Calculated properties

Q: What does rev-vdW-DF2 give for Al(CH3CH(CH2)CH3)3I adsorbed on a (110)-oriented, aluminum-terminated Al3Ti substrate?
A: The nearest surface Al distance from adsorbate I is 2.74 Å, the r_max(Al–C), adsorbate-internal bonds is 2.04 Å, the longest intra-adsorbate C-C bond length is 1.54 Å and the r(Al–I) within the adsorbate is 2.88 Å.